First-principles data

Tl3PdF6 in I4/m
functional: r2SCAN
atomic volume: 18 Å3/atom

Ta2NbSb in P42/mmc
functional: r2SCAN
atomic volume: 18 Å3/atom

Sr5As2OS in P4/mmm
functional: r2SCAN+rVV10
atomic volume: 28 Å3/atom

TiSnTe3 in Pnma
functional: r2SCAN+rVV10
atomic volume: 30 Å3/atom